Simulation summary

Y2PdPb6 in Fm-3m, #225, (331) surface / DFT (r2SCAN) (remark: perhaps lowered by a distortion) / surface energy 0.2 J/m²
K2TaMo5Te6 in Pm, (100) surface / DFT (r2SCAN) / surface energy 0.1 J/m²
ZnPtV2O8 in C2/m, #12 / r²SCAN+U / density 5.55 g/cm³ / energy above competing phases 8 meV/atom
CaGa2Sb2 in R-3m, #166 / DFT (r2SCAN) / magnetic moment 0.0 μB per atom
PtZn2Al4 in Cmcm / DFT (r2SCAN) / formation energy -0.3 eV per atom
Fe9Zn in Cmmm / DFT (r2SCAN) / formation energy 0.0 eV per atom
Ga2Ti49O25 in P3m1, #156 / DFT (r2SCAN) / formation energy -1.9 eV per atom
PtHg2 in P4/mmm, #123 / DFT (r2SCAN) / shear modulus 29 GPa / Young's modulus 79 GPa